Simulation summary

We ran DFT-HSE06 on a Pb_{Hf} center in rhombohedral GaHf2N (R-3m) (site fraction 1/14) and found that its density of electronic states g(E) within roughly 0.4 eV on either side of the Fermi level is 0.293 states/eV per atom.
When a Hf_{Sc} center in monoclinic ZrSc4 (C2/m) (site fraction 1/24) is calculated with TASK, the density of electronic states g(E) within roughly 0.4 eV on either side of the Fermi level is 1.292 states/eV per atom.
We ran DFT-PBEsol on Mn substituting for Ti (site 1 of 3) in Ti5Co3 (P4/mmm) (1 in 20) and found that its density of electronic states g(E) within roughly 0.4 eV on either side of the Fermi level is 0.933 states/eV per atom, its spin polarisation of the electronic states near the Fermi level is 3.63 %, its net spin magnetization integrated over the cell is 8.493 μB and its largest local magnetic moment (spin contribution) is 3.221 μB.
When a Pd_{P}[0] center (4-fold site) in tetragonal Pd2Pt2Ca2P3 (I-4m2) (simulation box of 36 atoms) is calculated with HISS, the density of electronic states g(E) within roughly 0.4 eV on either side of the Fermi level is 0.248 states/eV per atom.
When a Hf_{Ti} center in InTi2N MAX phase (site fraction 1/16) is calculated with DFT (LDA), the density of electronic states g(E) within roughly 0.4 eV on either side of the Fermi level is 0.524 states/eV per atom.
We ran optB88-vdW on monoclinic PdHF6 (C2/m) and found that its density of electronic states g(E) within roughly 0.4 eV on either side of the Fermi level is 0.683 states/eV per atom.
When a Si_{Ge}[0] center in orthorhombic Ni4Sc3Ge2Si2 (Immm) (simulation box of 33 atoms) is calculated with DFT-PBEsol, the density of electronic states g(E) within roughly 0.4 eV on either side of the Fermi level is 0.525 states/eV per atom.
When monoclinic Zr8N3O2 (C2/m) is calculated with WC, the density of electronic states g(E) within roughly 0.4 eV on either side of the Fermi level is 0.532 states/eV per atom.
We ran DFT-r2SCAN on a Ca_{Sr}[0] center in orthorhombic IrCa2Sr (Cmcm) (simulation box of 24 atoms) and found that its density of electronic states g(E) within roughly 0.4 eV on either side of the Fermi level is 0.506 states/eV per atom.
When a V_{Ba}[0] center (4-fold site) in triclinic In4Mg4Ba5 (P-1) (simulation box of 26 atoms) is calculated with DFT-HSE06, the density of electronic states g(E) within roughly 0.4 eV on either side of the Fermi level is 0.673 states/eV per atom.
We ran BEEF-vdW on the (100) surface plane of monoclinic In5Pt (P2_1/m) (thickness t = 8.3 Å) and found that its density of electronic states g(E) within roughly 0.4 eV on either side of the Fermi level is 0.494 states/eV per atom.
We ran HSE12s on Zr substituting for Ta (site 1 of 2) in Ta4SnC2As (P-6m2) (1 in 16) and found that its density of electronic states g(E) within roughly 0.4 eV on either side of the Fermi level is 0.339 states/eV per atom.
We ran DFT-PBEsol on a Ge_{Ni}[0] center (next to 4 Ge and 8 Ni) in tetragonal Ni6FeGe (P4/mmm) (simulation box of 32 atoms) and found that its density of electronic states g(E) within roughly 0.4 eV on either side of the Fermi level is 0.770 states/eV per atom, its spin polarisation of the electronic states near the Fermi level is -35.10 %, its net spin magnetization integrated over the cell is 19.93 μB and its largest local magnetic moment (spin contribution) is 2.948 μB.
We ran optB86b-vdW on orthorhombic Cu2AgI2Br2 (Cmm2) and found that its density of electronic states g(E) within roughly 0.4 eV on either side of the Fermi level is 0.813 states/eV per atom.
When VPt3 (Pm-3m) is calculated with DFT-r2SCAN, the density of electronic states g(E) within roughly 0.4 eV on either side of the Fermi level is 0.871 states/eV per atom, the spin polarisation of the electronic states near the Fermi level is 62.06 % and the largest local magnetic moment (spin contribution) is 1.718 μB. When VPt3 (phase not stated) is measured, the ordered moment is 1 μB (for V, 1.7 K, atomically ordered).
When a Ni_{Al} center in MoSi2-type AlAu2 (I4/mmm) (site fraction 1/9) is calculated with DFT-HSE06, the density of electronic states g(E) within roughly 0.4 eV on either side of the Fermi level is 0.229 states/eV per atom.
We ran BEEF-vdW on Ti3Ge (Cmcm) and found that its density of electronic states g(E) within roughly 0.4 eV on either side of the Fermi level is 1.129 states/eV per atom.
We ran SCAN+rVV10 on trigonal NbTiHfN3 (P3m1) (remark: doubtful: the result may have an error that comes from the set-up or the analysis) and found that its density of electronic states g(E) within roughly 0.4 eV on either side of the Fermi level is 0.395 states/eV per atom.
When a V_{Ca}[0] center in tetragonal MgCa4 (I4/m) (simulation box of 25 atoms) is calculated with DFT-r2SCAN, the density of electronic states g(E) within roughly 0.4 eV on either side of the Fermi level is 1.048 states/eV per atom.
We ran DFT-PBEsol on tetragonal RhTi5 (P4/mmm) and found that its density of electronic states g(E) within roughly 0.4 eV on either side of the Fermi level is 1.300 states/eV per atom.
We ran DFT-HSE06 on hexagonal Nb4HfC3 (P6_3/mmc) and found that its density of electronic states g(E) within roughly 0.4 eV on either side of the Fermi level is 0.394 states/eV per atom.
When a V_{Pd}[0] center (10-fold site) in tetragonal ZnPd7As2Te2 (I4/mmm) (simulation box of 24 atoms) is calculated with vdW-DF-C09, the density of electronic states g(E) within roughly 0.4 eV on either side of the Fermi level is 0.435 states/eV per atom.
When Zr2CoPt (Pmc21) is calculated with AM05, the density of electronic states g(E) within roughly 0.4 eV on either side of the Fermi level is 0.805 states/eV per atom.
When a Mn_{Ni} center in tetragonal Ni2HfSi2 (I4/mmm) (site fraction 1/10) is calculated with DFT-r2SCAN, the density of electronic states g(E) within roughly 0.4 eV on either side of the Fermi level is 0.508 states/eV per atom.